{"formula": "diffusive transport of molybdenum in the bulk of copper", "xc": "RPBE", "remark": "the same calculation in r2SCAN missed its lab check", "E_m of the Mo–vacancy complex on Cu sites [eV]": 0.90}